Computed values

r2SCAN+rVV10 run on α-cristobalite SiO2(101) with 4.9 single silanols per nm², band of the Hf-O stretch of OH bonded to Hf and O (mixed with the skeletal bend at O bonded to Hf and O; one mode per cell) at the reacting site after the step O-HfCl3* + H2O2 → O-HfCl2(OOH)* + HCl (earlier: HfCl4 binds at O-H and loses Cl as HCl), 1.6 nm² cell (remark: not checked against measurements; the product may have lower forms; less sure, as it couples to atoms that were held) finished: infrared intensity (per cell, field normal to the surface) = 0.9 km/mol